Simulation summary

[HSE06@PBE] Ba3B2As4 (P212121): calculated energy gap = 1.93 eV
[LDA] WVN2 (P3m1), [1-100]–[11-20] shear strain: +1.8%: average nearest-neighbour interatomic distance = 1.873 angstrom, shortest bond length from W to its first coordination sphere = 1.956 angstrom, largest W–ligand distance in the first coordination shell = 2.078 angstrom
[PBEsol] Cu2Cd (P63/mmc): a-axis lattice constant = 4.969 angstrom, lattice parameter c = 15.86 angstrom, crystallographic density D_x = 9.383 g/cc, average nearest-neighbour interatomic distance = 2.585 angstrom [measured: a = 5.011, c = 16.21 Å (MgNi2 type (C36))]
[LDA] Ga2NP (P3m1): mean atomic volume = 14.4 A^3/atom